Computed values

Within r²SCAN+rVV10, Hf(NO3)4 adsorbed on a full inhibitor layer of butanethiol (bound by BuSH → C4H9S* + ½ H2; 5.7 per nm²), less one molecule per cell, on bare (0001) face of ruthenium (A = 1.57 nm² per cell) (remark: not checked against measurements; the adsorbed precursor is ionized, so this holds only at about one per cell) is found to have an E$_{ads}$ of the molecule (negative = bound) of -1.04 eV.
Within optB88-vdW//r²SCAN+rVV10, Mo(CO)6 adsorbed on a full inhibitor layer of hexanethiol (bound by HexSH → C6H13S* + ½ H2; 6.1 per nm²), less one molecule per cell, on bare (110) face of tungsten (A = 1.48 nm² per cell) (remark: not checked against measurements; the reference layer relaxed to a lower form) is found to have an E$_{ads}$ of the molecule (negative = bound) of -0.64 eV.
Bis(acetylacetonato)dioxomolybdenum adsorbed on a-Si$_{3}$N$_{4}$ with an areal density of 4.3 per nm² for NH$_{2}$ and 4.3 per nm² for NH (A = 2.33 nm² per cell) was studied in optB88-vdW//r²SCAN+rVV10 (remark: not checked against measurements; one patch of a glass that a learned potential made; the slab has a lower form), where its E$_{ads}$ of the molecule (negative = bound) equals -1.36 eV.
(1-ethyl-1,4-cyclohexadiene)(ethylbenzene)ruthenium adsorbed on a full inhibitor layer of butylphosphonic acid (bound by BuPO3H2 + OH* → PC4H10O3* + H2O; 3.4 per nm²), less one molecule per cell, on amorphous SiO$_{2}$ with 4.1 OH per 100 Å² of surface (A = 1.45 nm² per cell) was studied in HSE06-D3(BJ)//r²SCAN+rVV10 (remark: not checked against measurements; one patch of a glass that a learned potential made; the slab has a lower form), where its E$_{ads}$ of the molecule (negative = bound) equals -1.07 eV.
Within optB88-vdW//r²SCAN+rVV10, bis(cyclopentadienyl)dimethylhafnium adsorbed on a full inhibitor layer of butanethiol (bound by BuSH + OH* → C4H9S* + H2O; 3.3 per nm²), less one molecule per cell, on amorphous HfO$_{2}$ with 6.7 OH per 100 Å² of surface (A = 1.19 nm² per cell) (remark: not checked against measurements; one patch of a glass that a learned potential made) is found to have an E$_{ads}$ of the molecule (negative = bound) of -1.04 eV.
MoCl5 adsorbed on a full inhibitor layer of isopropanol (bound by iPrOH + OH* → C3H7O* + H2O; 3.6 per nm²), less one molecule per cell, on amorphous Al$_{2}$O$_{3}$ with 7.2 OH per 100 Å² of surface (A = 1.11 nm² per cell) was studied in optB88-vdW//r²SCAN+rVV10 (remark: not checked against measurements; one patch of a glass that a learned potential made; the slab has a lower form), where its E$_{ads}$ of the molecule (negative = bound) equals -1.11 eV.